DFT results

| crystal | case | functional | remark | result |
|---|---|---|---|---|
| gas-phase reaction BiI3 → BiI2 + I | - | a collision-limit estimate on ωB97M-V//PBE0-D3(BJ) | not checked against measurements | log₁₀ of the upper-bound high-pressure-limit rate coefficient in s⁻¹ at 200 °C -1.3; log₁₀ of the upper-bound high-pressure-limit rate coefficient in s⁻¹ at 300 °C 1.9; log₁₀ of the upper-bound high-pressure-limit rate coefficient in s⁻¹ at 400 °C 4.2 |
| surface step MoF* + H* → Mo* + HF* on a Mo(110) surface | - | harmonic transition-state theory on r2SCAN+rVV10//rev-vdW-DF2 | the same calculation in rev-vdW-DF2 missed its lab check on barriers; the saddle is only one stage's, and another may be higher; DFT didn't follow the whole path | log10 of the site-normalized forward rate constant in s⁻¹ at unit coverages, 200 °C -8.8; log10 of the site-normalized forward rate constant in s⁻¹ at unit coverages, 300 °C -4.8; log10 of the site-normalized forward rate constant in s⁻¹ at unit coverages, 400 °C -2.0; log10 of the backward rate constant in site⁻¹ s⁻¹ at 300 °C and unit coverages 12.1 |
| W(110) with 3.5 Br per nm² on its terrace | etch step *WBr3 + *Br → WBr4(g) (the W is an adatom, and takes Br from the terrace), 1.13 nm² cell | RPBE//r2SCAN+rVV10 | not checked against measurements; the initial surface has a lower form; the open-shell product is less sure; the products lie above the transition state; the saddle covers only part of the step; the saddle may be that of another motion | largest cumulative energy rise from any state to a later one on the reaction and desorption pathway 3.96 eV |
| monoclinic (P21/c) HfO2 with Y on 6.25% of the cation sites and compensating vacancies on 1.56% of the O sites | clamped to the polar phase's (001) plane at 0% biaxial strain, in its own lowest orientation, one quasi-random Hf30Y2O63 cell | r2SCAN+rVV10 | not checked against measurements | calculated energy gap (counting any defect levels) 4.03 eV |
| wurtzite-type AlN with zinc substituted on 16.7% and silicon on 16.7% of the cation sites | (0001) film at 0% biaxial strain, one quasi-random Al32Zn8Si8N48 cell | r2SCAN+rVV10 | - | mean in-plane Born effective charge of Al (plane normal to c) 2.59 e; mean Z*33 of Al (3 ∥ c) 2.73 e; mean in-plane Born effective charge of Zn (plane normal to c) 1.79 e; mean Z*33 of Zn (3 ∥ c) 1.91 e; mean in-plane Born effective charge of Si (plane normal to c) 3.13 e; mean Z*33 of Si (3 ∥ c) 3.21 e |
| gaseous RhHCl | name: chlorohydridorhodium | B2GP-PLYP-D3(BJ)//ωB97X-D3(BJ) | not checked against measurements; not a one-electron transition, so may not be a spectrum's first strong band | E(neutral) − E(anion) at the anion's equilibrium geometry 3.10 eV |
| a-SiO2 slab with 4.1 surface OH per nm² | reaction [C2H3O2]* + Ru(EtCp)(NC4H4) → EtCp* + [C2H3O2]Ru(NC4H4) (Ru(EtCp)(NC4H4) = (ethylcyclopentadienyl)(pyrrolyl)ruthenium) at a full inhibitor layer of acetic acid (bound by AcOH + OH* → C2H3O2* + H2O; 3.4 per nm²), 1.45 nm² cell, gas at 10 Pa | transition-state theory on r2SCAN+rVV10 | not checked against measurements; a higher saddle may lie on the way; from a constrained structure, not a true saddle; one patch of a glass that a learned potential made; the by-product is still bonded; the slab has a lower form; with estimated vibrations | log10 of net reaction events per site per second at 150 °C, disregarding competing reactions -29.0; log10 of net reaction events per site per second at 250 °C, disregarding competing reactions -22.9; log10 of net reaction events per site per second at 350 °C, disregarding competing reactions -18.9 |
| Ti(N(CH3)2)2Cp adsorbed on Al-terminated γ-TiAl(110) | - | rev-vdW-DF2 | - | Bader net charge Q_ads -0.68 e; Δφ on adsorption at 1.83 nm² per adsorbate -0.66 eV; wavenumber of the stiffest harmonic adsorbate mode 3161 cm^-1 |
| single Mo adatom on Cu(111) with 0.25 ML Ti substituted into the top layer | - | transition-state theory on PBEsol with r2SCAN+rVV10's prefactor | not checked against measurements; the added element's arrangement is assumed | k_hop per path along the easiest direction (T = 25 °C) 9.7e+06 s⁻¹; k_hop per path along the easiest direction (T = 100 °C) 1.4e+08 s⁻¹; k_hop per path along the easiest direction (T = 250 °C) 2.9e+09 s⁻¹; k_hop per path along the easiest direction (T = 400 °C) 1.6e+10 s⁻¹ |
| HfO2 on Si(110) with an interfacial SiO2 layer | model's only O atom bonded to two Si and one Hf in the amorphous SiO2 on the channel's upper face in a stack | PBEsol on HSE06 geometries | atoms' shifts narrowly missed their lab check; one small model of the interface | initial-state O 1s binding-energy shift (relative to the mean line inside the amorphous SiO2 on the channel's upper face) 0.86 eV |
| amorphous indium-zinc oxide (5:1 In:Zn) | O atom (bonded to 4 In at 2.16 to 2.32 Å) (the higher in coupling of 2 such), defect-free, quenched sample 2 | DFT-r2SCAN | such values missed their lab check; a learned potential made the glass | ¹⁷O quadrupolar coupling constant C_Q -1.56 MHz; asymmetry parameter of the nuclear quadrupole interaction 0.51 |
| clean Si(100)-p(2×2) surface with asymmetric dimers | C atom (in CO; bonded to O, and to Si of the surface) of reacted W(CO)6 (split into C5O5W (on Si) and CO (on Si)), coverage 0.85 per nm² | PBEsol ΔSCF on r2SCAN+rVV10 geometries | its lab check passed, but had no case like this; other products may be lower; less sure, as electrons probably drifted into a level that the hole pulls down | C 1s core ionization energy (relative to the vacuum level of the surface with no adsorbate, calibrated using one experimental peak) 291.51 eV |
| atomic oxygen occupying a subsurface interstice of aluminum/cobalt-terminated CoAl(110) | the most weakly bound atom of an adsorbed layer of 10.3 O atoms/nm² (7 per cell), with the others left on the surface, most stable site 2.15 to 4.3 Å deep | BEEF-vdW on rescaled rev-vdW-DF2 geometries | the same calculation in rev-vdW-DF2 missed its lab check on pure metals; magnetic, but relaxed without spin; reference state: magnetic, but relaxed without spin | ΔE relative to on-surface O 2.63 eV |
| single Hf atom on freestanding pristine monolayer 1T-TiS2 | - | HSE06+rVV10 on r2SCAN+rVV10 geometries | the same calculation in r2SCAN+rVV10 missed its lab check; a lower state that displaces an atom of the sheet isn't counted | E_ads at the most favorable site, referenced to the isolated atom, positive for binding 6.80 eV |
| HfCl3 adsorbed on Hf/N-terminated HfN(100) | - | r2SCAN+rVV10//rev-vdW-DF2 | the same calculation in rev-vdW-DF2 missed its lab check | adsorption energy E_ads (negative = bound) -4.57 eV; formation energy with Hf(s), HCl(g) and H2(g) as reference states -7.38 eV |
| the reaction Ru(CH3)* + O* → Ru(CH2)* + OH* on Ru(0001) | - | harmonic transition-state theory on optB88-vdW//rev-vdW-DF2 | the same calculation in rev-vdW-DF2 missed its lab check on barriers | log10 of the site-normalized forward rate constant in s⁻¹ at unit coverages, 200 °C -3.3; log10 of the site-normalized forward rate constant in s⁻¹ at unit coverages, 300 °C -0.7; log10 of the site-normalized forward rate constant in s⁻¹ at unit coverages, 400 °C 1.1; log10 of the backward rate constant in site⁻¹ s⁻¹ at 300 °C and unit coverages 6.5 |
| aqueous conversion of [Hf(H3SiO4)(OH)3(H2O)2] (distorted octahedral, singlet, ligand bound by 1 O, protonated at O ×3) to [Hf(H3SiO4)(OH)3(H2O)3] (pentagonal bipyramidal, singlet, ligand bound by 1 O, protonated at O ×3) | balanced by liquid water; ligand, in any protonation state: silicate | ωB97M-V/SMD//B3LYP-D4 with no outer waters | not checked against measurements | Gibbs energy change under standard-state conditions at 25 °C 29.6 kJ mol⁻¹ |
| third intermediate in the aqueous cleavage of the Ge-Sn bond of Ge(OH)3-SnH3 (a cluster model of GeSn) by F⁻ | 3 further explicit waters, etchant at 1 mol/L, associative path; at this point: with the bond broken and a new group on the center | B3LYP-D4/C-PCM | - | distance between the central Ge and the leaving Sn 5.077 Å; Ge–F distance to the incoming group 1.846 Å; angle between the newly bound group and the leaving group at the reaction center 125 deg |
| gas-phase dissociative electron attachment e⁻ + W(NtBu)(NMe2) → W(NMe2)⁻ + NtBu | - | PBE0-D3(BJ)//ωB97X-D3(BJ) | not checked against measurements; a ground state's spin is unsure | reaction threshold energy from thermochemistry at 0 K 4.94 eV |
| HF + Si(OH)(OSiH3)3 → SiH3(OH) + SiF(OH)(OSiH3)2 (in water) | undissociated molecules at 1 mol/L in pure water, no explicit solvent | PBE0-D3(BJ)/SMD//B3LYP-D4 | checked against only a few measurements; the continuum hydrates HF too weakly | ΔG of reaction (25 °C) -24.5 kJ mol⁻¹ |
| ZnO | vacant zinc site paired with a substitutional nitrogen impurity at the oxygen site (VZn–NO), in its lowest form at each charge | DFT-HSE06 | not checked against measurements | shift of the defect formation energy on -1.5% hydrostatic volume change, q = -2, Fermi level pinned at the valence band maximum 38 meV; shift of the defect formation energy on +1.5% hydrostatic volume change, q = -2, Fermi level pinned at the valence band maximum -55 meV; strain-induced shift in formation energy under -2% in-plane biaxial strain on (001), q = -2, EF = E_VBM -12 meV; strain-induced shift in formation energy under +2% in-plane biaxial strain on (001), q = -2, EF = E_VBM -91 meV; change in defect formation energy at -1% strain under uniaxial stress along [100] for charge state -2, most favorable orientation, Fermi level at the VBM -38 meV; change in defect formation energy at +1% strain under uniaxial stress along [100] for charge state -2, most favorable orientation, Fermi level at the VBM -55 meV |
| gas-phase reaction of CuCl with SiH2Cl2 giving the oxidative-addition product CuH(SiHCl2)Cl | - | CCSD(T)//ωB97X-D3(BJ) | the same calculation in ωB97M-V missed its lab check on activation energies; part of the path wasn't followed, so the barrier may be higher; its basis overbinds saddles with such heavy atoms, so the barrier is probably too low | transition-state enthalpy at 298 K (relative to the separated reactants, triplet path) 262.9 kJ/mol |
| InF2···CH3F product complex formed by gas-phase abstraction from InF3 by CH3 | doublet | PBE0-D3(BJ)//ωB97X-D3(BJ) | not checked against measurements | ΔH(298 K) relative to separated reactants -84.8 kJ mol⁻¹ |
| In-doped Si3Ge (P-4m2, 2.08% of Ge sites substituted, 2.5×10²⁰ cm⁻³) | ordered alloy, periodic array of neutral dopants, at the undoped r2SCAN lattice, no spin-orbit coupling | LAK on r2SCAN geometries | not checked against measurements | VBM position above EF 0.168 eV; depth of EF below the CB edge 1.006 eV |
| gaseous Y(EtCp)⁻ | anion of: (ethylcyclopentadienyl)yttrium | ωB97M-V//ωB97X-D3(BJ) | - | 2S+1 (ground state) 2 |
| formation of NH* and OH* from NH2* and O* on Ni-terminated δ-Ni2Si(100), axes chosen so that b < a < c | - | r2SCAN+rVV10//rev-vdW-DF2 | the same calculation in rev-vdW-DF2 missed its lab check; a lower minimum lies just before the saddle | activation barrier with respect to the separately adsorbed reactants 0.88 eV |
| InGaZnO4 (amorphous, quench rate = 3 K/ps) | In atom (bonded to 6 O; 2.53 Å from the defect) at interstitial H (charge +1; as a hydroxyl; nearest metals In at 2.5 Å, In at 2.7 Å, In at 2.7 Å, Zn at 2.7 Å and Ga at 2.7 Å) | DFT-r2SCAN | not checked against measurements; a learned potential made the glass; without the cell's charged background, about 0.2 eV higher per unit of positive charge; with the core hole its sign may differ | In 1s binding energy shift in the initial-state approximation, relative to the In mean in the pristine film 0.04 eV; initial-state indium 1s core-electron binding energy minus that of the same atom without the defect 0.39 eV |
| Al2O3 on cation-terminated In0.5Ga0.5As(001) | O atom (bonded to 2 Al at 1.74 to 1.79 Å and 1 Ga at 1.92 Å; 0.6 Å into the amorphous Al2O3 from the interface) in a stack | HSE06 ΔSCF | atoms' shifts narrowly missed their lab check; one small model of the interface; the alloy is an ordered stand-in | O 1s core-electron binding energy shift (ΔCEBE), with the a-Al2O3 interior average set to zero 0.11 eV |
| rock salt AlN with Ca on 8.33% of the cation sites and Ge on 8.33% of the cation sites | stress-free, one quasi-random Al40Ca4Ge4N48 cell | HSE06 on r2SCAN+rVV10 geometries | this method missed its lab check | calculated energy gap (counting any defect levels) 4.05 eV |
| zinc-blende SiGe | boron interstitial (B(i)), an ordered alloy, charge +1, atom: Ge with 1 B at 2.15 Å and 3 Si at 2.43 Å, 2.1 Å from the defect | PBEsol ΔSCF on r2SCAN geometries | such values missed their lab check; one k-point can split like atoms by about 0.3 eV | Ge 2p core-level shift relative to the perfect crystal 0.31 eV |
| the gas-phase reaction Mo(CO)3 → Mo(CO)2 + CO | - | PBE0-D3(BJ) | - | Mo-C bond distance to the departing ligand in the reactant complex 1.895 Å; Σ(Wiberg-Mayer bond orders) to the leaving ligand 1.38; k_rel (relaxed force constant) of the bond undergoing dissociation 355 N/m; net Bader charge on the leaving group in the reactant -0.35 e; electronic bond dissociation energy without fragment relaxation 286 kJ mol⁻¹ |
| amorphous Ga2O3 (a-Ga2O3) | Ga atom (bonded to 6 O at 1.87 to 2.13 Å), defect-free, quenched sample 4 | DFT-r2SCAN | such values missed their lab check; a learned potential made the glass | ⁷¹Ga C_Q -12.7 MHz; asymmetry parameter of the nuclear quadrupole interaction 0.81 |